Calculated properties

Y2Sc2GaN5 [C2/m] by DFT (LDA) (remark: doubtful: it includes the strain energy of another functional's geometry) => energy of formation -1.73 eV per atom
tetragonal IrCo₄Si₁₀ [I4/mmm] by DFT-PBE => energy of formation -0.47 eV per atom
cadmoindite (CdIn₂S₄) by DFT-PBEsol => energy of formation -0.65 eV per atom
rhombohedral MgB₁₂C₂ [R-3m] by DFT (LDA) (remark: doubtful: it includes the strain energy of another functional's geometry) => energy of formation 0.00 eV per atom
rhombohedral La₂FeAl₃ [R-3m] by DFT (LDA) (remark: doubtful: it includes the strain energy of another functional's geometry) => energy of formation -0.28 eV per atom
tetragonal Co₃Ni₂Si₁₀ [I4/mmm] by DFT-PBE => energy of formation -0.45 eV per atom
monoclinic ordered W₀.₂₅Mo₀.₇₅N [P2/m] by PET-OMat-S (machine-learned potential) => energy of formation -0.43 eV per atom
orthorhombic Ni₄As₃Bi [Pmm2] by MACE-MPA-0 (machine-learned potential) => energy of formation -0.20 eV per atom